compound & symmetry & case & functional & remark & result & measured \\
\hline
YZnIn2 & P4/mmm & - & HISS & - & electronic density of states near the Fermi level (within about 0.2 eV) 0.233 states/eV per atom; average v_F 10.72 10⁵ m/s & - \\
InGa2AlSb4 & I-4 & - & LDA & without LO-TO splitting & highest Γ-point phonon frequency 306 cm^-1 & - \\
Zr2FeZn3 & R-3m & - & r²SCAN & - & electronic density of states near the Fermi level (within about 0.4 eV) 0.669 states/eV per atom; maximum site-projected spin moment 2.661 μ_B & - \\
Fe3Al & Fm-3m & +3.6% biaxial strain in the (111) plane, other dimensions held & PET-OMat-S (machine-learned potential) & without LO-TO splitting & highest Γ-point phonon frequency 341 cm^-1 & - \\
Ti2Ru & P-3m1 & - & WC & - & net magnetic moment μ 0.24 μB/atom & - \\
PdAuNiSn2 & P3m1 & - & PET-OMat-S (machine-learned potential) & - & lowest ω_opt(Γ) (< 0 if imaginary) 55.80 cm^-1 & - \\
Cu2CdPbS2Se2 & Fmm2 & - & LDA & - & electronic density of states near the Fermi level (within about 0.2 eV) 0.259 states/eV per atom & - \\
Ta2Pd & P4/nmm & applied [001]–[100] shear of +1.5% & r2SCAN+D3(BJ) & - & electronic density of states near the Fermi level (within about 0.2 eV) 0.771 states/eV per atom; strain energy 1.111 meV/atom; shear stress 1.425 GPa & - \\
HfPdZn4 & P6/mmm & - & PBEsol & - & formation energy from the elements -0.33 eV per atom & - \\
RhPS & P2_13 & - & HSE06 & - & calculated band gap 2.24 eV & - \\
fluorite-type PbF2 & - & - & AFQMC & - & E_coh 4.179 eV per atom & PbF2 (phase not stated): cohesive energy 3.51 eV per atom (heats of formation) \\
Ga7Al & Fm-3m & - & LAK & - & formation energy from the elements 0.19 eV per atom & - \\
Ge2SeTe & R3m & +1% (0001) biaxial strain & rev-vdW-DF2 & - & unit-cell parameter a 4.025 Å; lattice parameter c 23.13 Å; crystal density 5.401 g/cc; mean nearest-neighbour (NN) spacing 2.730 Å; minimum first-shell distance around Te 2.805 Å; longest Te–neighbour distance in the first coordination sphere 2.805 Å & - \\
HfZr2 & P6/mmm & - & PBEsol & - & electronic density of states near the Fermi level (within about 0.2 eV) 0.781 states/eV per atom; average v_F 3.755 10⁵ m/s & - \\
Zr4NiCu & Cmmm & - & r2SCAN+rVV10 & - & electronic density of states near the Fermi level (within about 0.2 eV) 0.762 states/eV per atom & - \\
Pt3TeS4Se & R3 & - & r2SCAN+D3(BJ) & - & cell volume per atom 20.0 Å3/atom & - \\
Pt2AuCu & P4/mmm & - & LDA & - & cell volume per atom 14.3 Å3/atom & - \\
NaIrS2 & R-3m & - & evGW@r2SCAN & - & calculated band gap 2.16 eV & - \\
Nb2Pt & I4/mcm & at 9 GPa & PBEsol & - & cell volume per atom 16.7 Å3/atom & - \\
ScZrTi2As2 & I4mm & on the lattice of ScZrTi2Sb2 & PBEsol & without LO-TO splitting & highest Γ-point phonon frequency 272 cm^-1 & - \\
CaGe & Cmcm & -3% biaxial strain in the (001) plane & r²SCAN & - & electronic density of states near the Fermi level (within about 0.2 eV) 0.335 states/eV per atom; average v_F 4.105 10⁵ m/s; strain energy 16.90 meV/atom; half-trace of the in-plane stress tensor (compression negative) -3.885 GPa & - \\
Hf2VMoGa2 & P-4m2 & - & r²SCAN & - & electronic density of states near the Fermi level (within about 0.4 eV) 0.622 states/eV per atom; mixing enthalpy with respect to P4/nmm HfVGa and P4/nmm HfMoGa -28.29 meV/atom & - \\
Co2NiSi3 & C2/m & - & HSE06 & - & electronic density of states near the Fermi level (within about 0.2 eV) 0.323 states/eV per atom & - \\
HfNi2P2 & I4/mmm & - & PBEsol & - & electronic density of states near the Fermi level (within about 0.2 eV) 0.353 states/eV per atom; G_H 46.23 GPa; Hill Young's modulus E_H 128.7 GPa; stiffness matrix element C11 319.1 GPa; stiffness matrix element C12 108.8 GPa; stiffness matrix element C13 168.1 GPa & - \\